Crystal, Symmetry, Theory, Debye temperature ΘD from the average sound velocity [K]
LiBiPCl, Pmn21, GGA-PBEsol, 222.8